| crystal | system | method | remark | result |
|---|---|---|---|---|
| amorphous SiO2 with 4.1 OH per nm² | reaction O-[C5H13O2Si]* + Ru(EtCp)(dmpd) → O-Ru(EtCp)* + [C5H13O2Si]dmpd (Ru(EtCp)(dmpd) = (2,4-dimethylpentadienyl)(ethylcyclopentadienyl)ruthenium) at a full inhibitor layer of trimethoxy(propyl)silane (bound by Si(nPr)(OMe)3 + H* → SiC5H13O2* + CH4O; 2.8 per nm²), 1.45 nm² cell | rev-vdW-DF2//r²SCAN+rVV10 | not checked against measurements; a structure isn't fully relaxed; from a constrained structure, not a true saddle; one patch of a glass that a learned potential made; the slab has a lower form | ΔE‡ relative to the separated reactants 5.01 eV; Ea from the adsorbed state 5.61 eV |
| clean Ru(0001) surface | reaction CCTBA → C12H9Co2O6* + H* (by C-H scission; CCTBA = dicobalt hexacarbonyl tert-butylacetylene), 1.01 nm² supercell | rev-vdW-DF2//r²SCAN+rVV10 | r2SCAN+rVV10 missed its lab check on barriers | ΔE‡ relative to the separated reactants -6.11 eV |
| clean W(110) surface | reaction HfCp(NMe2)3 → Hf(C5H5)(NMe2)2* + NMe2* (HfCp(NMe2)3 = (cyclopentadienyl)tris(dimethylamido)hafnium) at a full inhibitor layer of acetic acid (bound by AcOH → C2H3O2* + ½ H2; 7.4 per nm²), 1.48 nm² supercell | r²SCAN+rVV10 | not checked against measurements; from a constrained structure, not a true saddle; the inhibitors move aside, over an unknown barrier | ΔE‡ relative to the separated reactants 7.05 eV; Ea from the adsorbed state 7.66 eV; ΔE‡ shift of the TS level by the inhibitor (inhibited − uninhibited, best site on each) 10.02 eV |
| non-crystalline Si3N4 with 4.3 surface NH2 and 4.3 surface NH per square nanometer | reaction N-H* + HfCl4 → N-HfCl3* + HCl at a full inhibitor layer of 1,2,4-triazole (bound by triazole + NH2* → C2H2N3* + NH3; 3.4 per nm²), less one molecule per cell,, 1.16 nm² supercell | optB88-vdW//r²SCAN+rVV10 | not checked against measurements; an unconfirmed saddle; its edge-sharing tetrahedra may be unusually reactive; one patch of a glass that a learned potential made; the slab has a lower form | ΔE‡ relative to the separated reactants 0.28 eV; Ea from the adsorbed state 2.30 eV; ΔE‡ shift of the TS level by the inhibitor (inhibited − uninhibited, best site on each) 1.51 eV |
| Cu2O(100) with 5.6 bridging OH/nm² (model of native copper oxide) | reaction O-H* + HfCpCl3 → O-HfCl3* + CpH (HfCpCl3 = trichloro(cyclopentadienyl)hafnium), 1.43 nm² supercell | optB88-vdW//r²SCAN+rVV10 | r2SCAN+rVV10 missed its lab check on barriers | ΔE‡ relative to the separated reactants -0.30 eV |
| clean Mo(110) surface | reaction MoOCl4 → MoOCl3* + Cl* at a full inhibitor layer of bis(dimethylamino)dimethylsilane (bound by SiMe2(NMe2)2 → SiC6H17N2* + ½ H2; 2.0 per nm²), less one molecule per cell,, 1.54 nm² supercell | optB88-vdW//r²SCAN+rVV10 | not checked against measurements | ΔE‡ relative to the separated reactants -5.98 eV; Ea from the adsorbed state 0.05 eV |
| a-HfO2 (6.7 OH/nm²) | reaction O-H* + Hf(OtBu)4 → O-Hf(OtBu)3* + tBuOH (Hf(OtBu)4 = tetrakis(tert-butoxo)hafnium) at a full inhibitor layer of (dimethylamino)trimethylsilane (bound by SiMe3(NMe2) + H* → SiC3H9* + C2H7N; 2.5 per nm²), less one molecule per cell,, 1.19 nm² supercell | optB88-vdW//r²SCAN+rVV10 | not checked against measurements; one patch of a glass that a learned potential made | ΔE‡ relative to the separated reactants -0.14 eV; ΔE‡ shift of the TS level by the inhibitor (inhibited − uninhibited, best site on each) 1.91 eV; ΔEr for forming the adsorbed products from the non-interacting reactants -0.37 eV; overall reaction energy, separated reactants to separated products -0.66 eV |
| pristine (100) surface of TiN | reaction MoO2Cl2 → MoO2Cl2* (between the inhibitors) at a full inhibitor layer of 1-hexyne (bound by BuCCH → C6H9* + ½ H2; 5.6 per nm²), less one molecule per cell,, 1.78 nm² supercell | optB88-vdW//r²SCAN+rVV10 | not checked against measurements; the top may be a constrained point on the way into the layer | ΔE‡ relative to the separated reactants -0.41 eV; Ea from the adsorbed state 0.37 eV |
| amorphous Al2O3 with 7.2 OH per nm² | reaction O-H* + MoO2Cl2 → O-MoO2Cl* + HCl at a full inhibitor layer of CF3COOH (bound by CF3COOH + OH* → C2O2F3* + H2O; 3.6 per nm²), less one molecule per cell,, 1.11 nm² cell | ωB97M-V//r²SCAN+rVV10 | not checked against measurements; one patch of a glass that a learned potential made; the slab has a lower form | ΔE‡ relative to the separated reactants -0.37 eV; Ea from the adsorbed state 0.76 eV; ΔEr for forming the adsorbed products from the non-interacting reactants -0.85 eV; overall reaction energy, separated reactants to separated products -0.41 eV |
| BPSG with an atomic ratio B:P:Si = 3:2:14 (modeled as Si28B6P4O75) | reaction B-O + HCl → B-Cl + H-O of one molecule with one B-O bond, minimum over the sampled bonds of this type | rev-vdW-DF2 on r²SCAN+rVV10 geometries | barely checked against measurements; the glass is a bond-switching model; probably about 0.2 eV too low, to judge by coupled cluster on molecules; the attacked bond doesn't fully break | reaction barrier measured from the free molecule and the empty glass 0.77 eV |
| clean Co(0001) surface | reaction HfCl4 → HfCl3* + Cl* at a full inhibitor layer of acetylacetone (enol) (bound by Hacac → C5H7O2* + ½ H2; 2.7 per nm²), 1.47 nm² supercell | r²SCAN+rVV10 | not checked against measurements; from a constrained structure, not a true saddle; the inhibitors move aside, over an unknown barrier; the top may be a constrained point on the way into the layer | ΔE‡ relative to the separated reactants -0.44 eV; Ea from the adsorbed state 0.01 eV; ΔE‡ shift of the TS level by the inhibitor (inhibited − uninhibited, best site on each) 1.63 eV |
| Si2N2O in non-crystalline form | reaction Si-O + HF → Si-F + H-O of one molecule with one Si-O bond, minimum over the sampled bonds of this type | rev-vdW-DF2 on r²SCAN+rVV10 geometries | barely checked against measurements; a learned potential made the glass; probably about 0.2 eV too low, to judge by coupled cluster on molecules; the molecule may have easier ways to react; the attacked bond doesn't fully break | reaction barrier measured from the free molecule and the empty glass 0.09 eV |
| a-SiCN:H with 39 at.% H (modeled as Si36N22C28H54) | reaction Si-H + NH3 → Si-NH2 + H2 of one molecule with one Si-H bond, average of 3 typical bonds | r²SCAN on r²SCAN+rVV10 geometries | barely checked against measurements; the glass is a bond-switching model; probably about 0.2 eV too low, to judge by coupled cluster on molecules; at some sites it includes a lasting rearrangement of the glass | reaction barrier measured from the free molecule and the empty glass 1.96 eV |
| dimer-reconstructed Si(100)-(2×1) surface with each dimer atom capped by one Cl | etch step (*Ge)SiCl3 + Cl(g) → *Ge• + SiCl4(g) (Cl• breaking the last Si-Ge back bond, from the Si side; once the site has reacted with 2 Cl2; Ge in place of three of the site's Si neighbours), 1.18 nm² surface cell | HSE06-D3(BJ)//r²SCAN+rVV10 with a ωB97M-V cluster correction | r2SCAN+rVV10 missed its lab check on barriers; a lower path may exist; includes the strain of a crowded layer; semilocal DFT tends to lower or remove radicals' barriers; without the halogen atom's spin-orbit coupling | saddle-point energy relative to the separated reactants 0.61 eV |
| H-containing amorphous SiOCN (11 at.% H, simulated as Si40O40N18C10H14) | reaction Si-N + H2O → Si-OH + H-N of one molecule with one Si-N bond, for one typical Si–N bond of length 1.76 Å, Si bound to 2 O and 2 N, departing N bound to 3 Si, Si–N–Si angles of 119° and 124° to this bond | PBE0-D3(BJ) on r²SCAN+rVV10 geometries | barely checked against measurements; the glass is a bond-switching model; probably about 0.2 eV too low, to judge by coupled cluster on molecules; includes a lasting rearrangement of the glass | reaction barrier measured from the free molecule and the empty glass 1.48 eV |
| hydroxylated ZrO2(-111) in the monoclinic phase, with 4.5 bridging OH/nm² | reaction O-[C4H12NSi]* + Zr(NMe2)4 → O-Zr(NMe2)3* + [C4H12NSi]NMe2* (Zr(NMe2)4 = tetrakis(dimethylamido)zirconium) at a full inhibitor layer of bis(dimethylamino)dimethylsilane (bound by SiMe2(NMe2)2 + H* → SiC4H12N* + C2H7N; 2.3 per nm²), 1.33 nm² supercell | r²SCAN+rVV10 | not checked against measurements; from a constrained structure, not a true saddle; the reference layer relaxed to a lower form | ΔE‡ relative to the separated reactants 3.19 eV; Ea from the adsorbed state 3.82 eV |
| a-Ta2O5 (4.7 OH/nm²) | reaction O-H* + MoO2Cl2 → O-MoO2Cl* + HCl at a full inhibitor layer of ethanol (bound by EtOH + OH* → C2H5O* + H2O; 4.7 per nm²), less one molecule per cell,, 1.27 nm² supercell | rev-vdW-DF2//r²SCAN+rVV10 | not checked against measurements; from a constrained structure, not a true saddle; one patch of a glass that a learned potential made; the products lie above the transition state; the slab has a lower form | ΔE‡ relative to the separated reactants -0.48 eV; ΔE‡ shift of the TS level by the inhibitor (inhibited − uninhibited, best site on each) 0.66 eV |
| clean Cu(111) surface | reaction [C2H5S]* + HfCp(NMe2)3 → NMe2* + [C2H5S]Hf(C5H5)(NMe2)2 (HfCp(NMe2)3 = (cyclopentadienyl)tris(dimethylamido)hafnium) at a full inhibitor layer of ethanethiol (bound by EtSH → C2H5S* + ½ H2; 6.1 per nm²), 1.48 nm² supercell | r²SCAN+rVV10 | not checked against measurements; a higher saddle may lie on the way; a surface atom is drawn up, over an unknown barrier; an inhibitor lifts off the surface, over an unknown barrier; an unconfirmed saddle | ΔE‡ relative to the separated reactants 2.15 eV; Ea from the adsorbed state 2.68 eV |